Calculations on B substituting for N in Sr2N (space group R-3m) (14.3% B) with PBE+D3 yield a DOS within ~0.4 eV of E_F of 0.518 states/eV per atom.
With r2SCAN, we obtain for a Ti-on-W substitution (site 1 of 3) in TaW3GeSi7 (space group Cm) (11.1% Ti doping) a DOS within ~0.4 eV of E_F of 0.221 states/eV per atom.
Calculations on NbMoSe2Te2 (space group P-6m2) with r2SCAN+rVV10 (remark: doubtful) yield a DOS within ~0.4 eV of E_F of 0.475 states/eV per atom.
Calculations on a Ga-on-Si substitution (site 4 of 6) in IrPdSi2 (space group Pmm2) (8.33% Ga doping) with r2SCAN yield a DOS within ~0.4 eV of E_F of 0.287 states/eV per atom.
With LDA, we obtain for a neutral Al-site vacancy (5-fold site) in BaAl4 (space group I4/mmm) (biaxially strained by +1.5% in the (001) plane, cell of 25 atoms) a DOS within ~0.4 eV of E_F of 0.348 states/eV per atom.
Calculations on HfZr2TiN4 (space group P2/m) with WC yield a DOS within ~0.4 eV of E_F of 0.371 states/eV per atom.
Calculations on Ag2Cr3S6Te (space group P-62m) with rev-vdW-DF2 yield a DOS within ~0.4 eV of E_F of 0.482 states/eV per atom, a DOS spin polarization near E_F of 69.31 % and a highest spin magnetic moment among all atomic sites of 0.714 μ_B.
With PBEsol, we obtain for GeSi4C4Sn (space group P3m1) a DOS within ~0.4 eV of E_F of 0.179 states/eV per atom.
With PBE, we obtain for neutral antisite Ni on the Fe sublattice in Fe4CoNi3 (space group Cmmm) (32-atom simulation cell) a DOS within ~0.4 eV of E_F of 0.904 states/eV per atom, a DOS spin polarization near E_F of -46.24 %, a cell spin magnetic moment of 53.8 μ_B and a highest spin magnetic moment among all atomic sites of 2.695 μ_B.
Calculations on a Sn-on-P substitution in KTiPBr2 (space group P-6m2) (1 out of 7) with r2SCAN yield a DOS within ~0.4 eV of E_F of 0.163 states/eV per atom.
Calculations on a Hg-on-In substitution in Ag9In2Sn (space group P-3m1) (16.7% Hg doping) with PBEsol yield a DOS within ~0.4 eV of E_F of 0.291 states/eV per atom.
With PBE, we obtain for FeGeNi4O8 (space group F-43m) (remark: not the ground state; doubtful) a DOS within ~0.4 eV of E_F of 0.510 states/eV per atom, a highest spin magnetic moment among all atomic sites of 3.693 μ_B and a ΔH_mix relative to FeNi2O4 (Fd-3m) and GeNi2O4 (Fd-3m) of 2.452 meV atom⁻¹.
With LAK, we obtain for As substituting for Si (6-fold site) in NbReSi (space group P31m) (1 in 9) a DOS within ~0.4 eV of E_F of 0.427 states/eV per atom.
With PBEsol, we obtain for a Ga-on-Si substitution (site 2 of 3) in Pt4GeSi3 (space group Pm) (1 out of 12) a DOS within ~0.4 eV of E_F of 0.246 states/eV per atom.
Calculations on Ge substituting for Al in WAl12 (space group Im-3) (1 in 24) with PBEsol yield a DOS within ~0.4 eV of E_F of 0.309 states/eV per atom.
With LDA, we obtain for MoVTe4 (space group Pmma) (remark: doubtful) a DOS within ~0.4 eV of E_F of 0.541 states/eV per atom.
Calculations on C40 TaSi2 (space group P6422) with WC yield a DOS within ~0.4 eV of E_F of 0.300 states/eV per atom.
Calculations on S substituting for N (next to 3 Nb and 3 Ta) in Ta2NbN3 (space group P-6m2) (1 in 12) with r2SCAN yield a DOS within ~0.4 eV of E_F of 0.101 states/eV per atom.
With PBE, we obtain for Nb4C3N (space group Pm-3m) a DOS within ~0.4 eV of E_F of 0.406 states/eV per atom.
With PBEsol, we obtain for a neutral Na-site vacancy in NaLiAu2Ge2 (space group Imm2) (24-atom simulation cell) a DOS within ~0.4 eV of E_F of 0.320 states/eV per atom.
With WC, we obtain for Ag substituting for Cd in Cu2Cd Laves phase (space group P63/mmc) (25% Ag) a DOS within ~0.4 eV of E_F of 0.365 states/eV per atom.
With rev-vdW-DF2, we obtain for Y3Pd4 (space group R-3) a DOS within ~0.4 eV of E_F of 0.526 states/eV per atom.
Calculations on a Ge-on-Al substitution (next to 2 Ag, 6 Al and 4 Cu) in AgCuAl2 (space group P2/m) (ε_biaxial = +2.4%, strain plane (001) in the ordered-cell basis, Ge doping level 25%) with PBE yield a DOS within ~0.4 eV of E_F of 0.341 states/eV per atom.
Calculations on Sn2S2SeTe (space group P1) with rVV10 yield a DOS within ~0.4 eV of E_F of 0.273 states/eV per atom.